r2SCAN on HSE06 geometries predicts that Fe on Ga's site next to Li on Ga's site in wurtzite GaN in P63mc (charge 0, spin 5/2, about C1 symmetry, nucleus: Ga with 4 N at 1.93 to 1.95 Å, 5.54 Å from the atom with the most spin) (remark: the ground state is unsure; may be spin-contaminated; the isotropic part lacks core polarization; in a test radical the isotropic part was over 25% off the all-electron value) has a ⁶⁹Ga isotropic hyperfine coupling of -19.4 MHz and a Ga-69 dipolar hyperfine constant A$_{dip}$ (A∥ = A$_{iso}$ + 2A_dip) of 0.31 MHz. DD-PBE0 on HSE06 geometries gives gallium-site vanadium in monoclinic Ga$_{2}$O$_{3}$ (charge 0, spin 1, on the Ga site with 6 O at a mean 2.00 Å, about Cs symmetry, nucleus: Ga with 6 O at 1.94 to 2.08 Å, 3.11 Å from the atom with the most spin, mean of 2 alike) (remark: the isotropic part lacks core polarization) a ⁶⁹Ga isotropic hyperfine coupling of 17.6 MHz and a Ga-69 dipolar hyperfine constant A$_{dip}$ (A∥ = A$_{iso}$ + 2A_dip) of 0.79 MHz. HSE06 gives Ir$_{Ga}$ in InGaZnO$_{4}$ in P2/m (Ga and Zn ordered in rows, charge 0, spin 1, about Cs symmetry, nucleus: Ga with 5 O at 1.86 to 2.21 Å, 3.39 Å from the atom with the most spin, mean of 2 alike) (remark: the isotropic part lacks core polarization) a ⁶⁹Ga isotropic hyperfine coupling of 49.4 MHz and a Ga-69 dipolar hyperfine constant A$_{dip}$ (A∥ = A$_{iso}$ + 2A_dip) of 2.51 MHz. r2SCAN on HSE06 geometries gives Mn on Ga's site in zinc-blende GaAs in F-43m (charge 0, spin 2, about C3v symmetry, nucleus: Ga with 4 As at 2.44 to 2.46 Å, 4.01 Å from the atom with the most spin, mean of 3 alike) (remark: the isotropic part lacks core polarization; in a test radical the isotropic part was over 25% off the all-electron value) a ⁶⁹Ga isotropic hyperfine coupling of 21.3 MHz and a Ga-69 dipolar hyperfine constant A$_{dip}$ (A∥ = A$_{iso}$ + 2A_dip) of 0.78 MHz.